GaBAl₆N₈ (Cm) / r2SCAN (remark: doubtful: it includes the strain energy of another functional's geometry) / energy of mixing from GaAl3N4 and BAl3N4 in the Cm structure 12.17 meV/atom